DFT results

formula, space group, method, Cs₄WSeO₆–Rb₄WSeO₆ mixing energy (P3 endmembers as reference) [meV atom⁻¹]
CsRb₃WSeO₆, P3, LDA, 7.570